formula  space group  case  theory  bulk modulus K [GPa]  experiment
orthorhombic Au1 Ga2 La1  #63  -  r2SCAN+rVV10  88  -
CsPbF3  R3c  -  r2SCAN+rVV10  36  -
trigonal B1 C5  #156  -  DFT-PBE  376  B1 C5 (cubic, diamond-like): bulk modulus = 335 GPa
BaSm2O4  Pnma  -  r2SCAN+rVV10  114  -
rhombohedral F3 Ir1  #167  no spin  DFT-r2SCAN  67  -
orthorhombic Ba2 O3 Pd1  #71  -  DFT-r2SCAN  97  -
tetragonal Be1 Pd6 Tl1 Zn2  #129  -  DFT-r2SCAN  159  -
orthorhombic Al1 B2 Cr3  #25  -  DFT-r2SCAN  183  -